PBEsol ΔSCF on r2SCAN+rVV10 geometries gives a surface Ru atom (bonded to H, 6 Al and 4 Ru; level with the adsorbate-free surface's top heavy atom; one of 2 alike) beside reacted Ru(EtCp)2 (split into C14H17Ru (on Al and Ru) and H (on Ru)) on bare RuAl(110) surface (1.00 nm⁻² coverage) (remark: its lab check passed, but had no case like this; other products may be lower) a Ru 3d5/2 binding energy shift relative to the substrate peak of -0.07 eV.
r2SCAN ΔSCF on r2SCAN+rVV10 geometries gives a Ru atom (bonded to 10 C) of intact adsorbed (benzene)(1,3-cyclohexadiene)ruthenium on (2×2)-O/Ru(0001) (0.25 ML, hcp hollow) (0.99 nm⁻² coverage) (remark: not checked against measurements; less sure for a transition metal in a compound) a core-level Ru 3d5/2 binding-energy shift (relative to Ru bonded to 10 C in gaseous Ru(C6H6)(chd), after adding the adsorbate-free surface's work function) of -0.18 eV, an initial-state part of the Ru 3d5/2 shift (relative to Ru bonded to 10 C in gaseous Ru(C6H6)(chd), after adding the adsorbate-free surface's work function) of 1.52 eV and a final-state (screening) part of the Ru 3d5/2 shift (relative to Ru bonded to 10 C in gaseous Ru(C6H6)(chd), after adding the adsorbate-free surface's work function) of -1.70 eV.
HSE06 ΔSCF on r2SCAN+rVV10 geometries predicts that a Ru atom (in C7H11Ru; bonded to 5 C, and to 2 O of the surface) of the adsorbed product of the step O-H* + Ru(EtCp)(dmpd) → O-Ru(dmpd)* + EtCpH (dmpd = 2,4-dimethylpentadienyl) on α-cristobalite SiO2(101) surface with 4.9 single silanol groups per nm² (0.61 nm⁻² coverage) (remark: not checked against measurements; the product may have lower forms; less sure for a transition metal in a compound) has a core-level Ru 3d5/2 binding-energy shift (relative to Ru bonded to 10 C in gaseous Ru(EtCp)(dmpd)) of 1.01 eV.
r2SCAN ΔSCF on r2SCAN+rVV10 geometries predicts that a Ru atom (bonded to 7 C, and to 3 Mo of the surface) of intact adsorbed (benzene)(1,3-cyclohexadiene)ruthenium on pristine molybdenum (110) substrate (0.89 nm⁻² coverage) (remark: not checked against measurements; partly dissociated, with a bond stretched by over 18%; less sure for a transition metal in a compound) has a core-level Ru 3d5/2 binding-energy shift (relative to Ru bonded to 10 C in gaseous Ru(C6H6)(chd), after adding the adsorbate-free surface's work function) of -0.39 eV, an initial-state part of the Ru 3d5/2 shift (relative to Ru bonded to 10 C in gaseous Ru(C6H6)(chd), after adding the adsorbate-free surface's work function) of 1.99 eV and a final-state (screening) part of the Ru 3d5/2 shift (relative to Ru bonded to 10 C in gaseous Ru(C6H6)(chd), after adding the adsorbate-free surface's work function) of -2.38 eV.